Compound	System	Functional	Remark	Mean Zr nearest-neighbour bond length [Å]	min. NN distance of Zr [Å]	Longest Zr nearest-neighbor bond length [Å]	Deviation of the zirconium position from the ideal site [Å]	Mean NN distance d<sub>NN</sub> of the replaced atom (undoped host) [Å]
rutile GeO2 (P42/mnm) with Zr on 4.17% of the Ge sites (1.5×10²¹ cm⁻³)	periodic array of neutral dopants, at the undoped r2SCAN lattice, site symmetry mmm	r²SCAN	not checked against measurements	2.035	2.035	2.036	0.00	1.888